DFT results

N12 run on Mg2Pd3Zn [P4/mmm] finished: minimum optical phonon frequency ω_min at the Γ point (imaginary modes negative) = 77.24 cm⁻¹
PET-OMat-S (machine-learned potential) run on Hg2SiGePAs3 [#1] (remark: without LO-TO splitting) finished: top zone-centre optical mode = 406 cm⁻¹
revPBE0 run on Sr2OTe [#129] finished: calculated band gap = 3.58 eV
r²SCAN run on MgZn4Se3Te2 [R3m], +1% biaxial strain in the (0001) plane (remark: without LO-TO splitting) finished: top zone-centre optical mode = 308 cm⁻¹
LDA run on Ge3S2Se2Te2 [P3m1] finished: mean atomic volume = 21.6 Å³/atom
BLYP run on AgPN2 [#122] finished: formation energy = -0.01 eV/atom
mBEEF run on MgSc2HfO6 [#146] finished: mean atomic volume = 11.6 Å³/atom
HSE06 run on Sr3AsP [#59] finished: ρ_calc = 3.790 g/cm^3, mean nearest-neighbour distance = 3.048 Å, lattice parameter a = 4.458 Å, length of lattice vector b = 7.650 Å, cell parameter along the c axis = 9.475 Å, mean P-site bond distance (CN = 8) = 3.366 Å
LDA (VWN) run on La4O4TeS [#65] finished: harmonic average of the effective mass of holes over crystal directions = 0.667 m_e
PBEsol run on Cs6B2SO5 [#6] finished: formation energy = -1.80 eV/atom
GFN1-xTB (tight binding) run on Cu3AgCl4 [I-42m], -1.6% biaxial strain in the (001) plane (remark: without LO-TO splitting) finished: top zone-centre optical mode = 254 cm⁻¹
PBEsol run on CsIrSe2 [#160] finished: harmonic average of the effective mass of holes over crystal directions = 0.787 m_e, Voigt–Reuss–Hill shear modulus = 34.03 GPa, VRH-averaged elastic modulus E = 86.61 GPa, elastic stiffness c11 = 130.9 GPa, elastic stiffness c12 = 48.21 GPa